Calculations on Sc(Me-amd)Cp2 adsorbed on Al/Sc-terminated Al3Sc(111) precovered with 6.9 CH3 per nm² (2.03 nm² cell, Me-amd: N,N'-dimethylacetamidinate) with rev-vdW-DF2 yield an internal Sc-N bond length of the adsorbate of 2.19 Å, a maximum C-N bond length within the adsorbate of 1.44 Å, a maximum Sc-C bond length within the adsorbate of 2.59 Å and a length of the longest C-C bond within the adsorbed species of 1.51 Å.